Computed values

| Compound | Symmetry | Functional | Enthalpy of mixing ΔH_mix from the P-43m end members In4SbP3 and Ga4SbP3 [meV atom⁻¹] |
|---|---|---|---|
| rhombohedral In3GaSbP3 | #160 | WC | 11.45 |